First-principles data

r2SCAN run on tetragonal zirconium scandium arsenide (ZrSc7As4) (No. 121) finished: formation energy = -1.11 eV/atom
r2SCAN run on orthorhombic Al4NP3 (No. 38) finished: formation energy = -0.73 eV/atom
SevenNet-l3i5 (machine-learned potential) run on orthorhombic ordered Cd0.6Zn0.4S0.8Te0.2 (No. 44) finished: shear modulus (Hill average) = 17.86 GPa, Young's modulus (Hill average) = 48.20 GPa, highest zone-centre vibration of the computed cell = 285.0 cm⁻¹, Poisson's ratio (Hill average) = 0.349, longitudinal speed of sound in a polycrystal = 4.022 km/s, transverse speed of sound in a polycrystal = 1.937 km/s
PET-OMat-S+D3(BJ) (machine-learned potential) run on rhombohedral scandium triiodide (No. 148), (0001) in-plane biaxial strain of +3% (remark: without LO-TO splitting) finished: highest zone-center phonon = 241 cm-1
PBEsol run on cubic MoSTe (No. 216) (remark: without LO-TO splitting) finished: highest zone-center phonon = 429 cm-1
BEEF-vdW run on monoclinic lead tin sulfide (Pb3SnS4) (No. 12) finished: formation energy = -0.60 eV/atom
r2SCAN run on rhombohedral cesium rubidium copper antimonide (Cs3Rb2CuSb2) (No. 166), sheared by +4.5% between the [0001] and [11-20] axes (remark: without LO-TO splitting) finished: highest zone-center phonon = 230 cm-1
PBEsol run on BaAgBiTe3 (P21/m) finished: calculated band gap = 0.68 eV
MACE-MPA-0 (machine-learned potential) run on tetragonal molybdenum aluminum boride (Mo8Al3B) (No. 89) (remark: without LO-TO splitting) finished: highest zone-center phonon = 500 cm-1
HSE03 run on orthorhombic Na6K3As2P (No. 71), (010) in-plane biaxial strain of +3% finished: calculated smallest direct gap = 0.934 eV, energy relative to the unstrained cell = 5.583 meV/atom, mean in-plane stress, positive in tension = 1.167 GPa
rSCAN run on cubic CoGaSn intermetallic (No. 216) finished: density of states within about 0.2 eV of the Fermi level = 0.631 states/eV per atom, mean Fermi velocity = 6.383 10⁵ m/s
DD-r2SCANH+SOC run on monoclinic Pb2SrO2I2 (No. 12), (001) in-plane biaxial strain of +3% finished: calculated band gap = 3.82 eV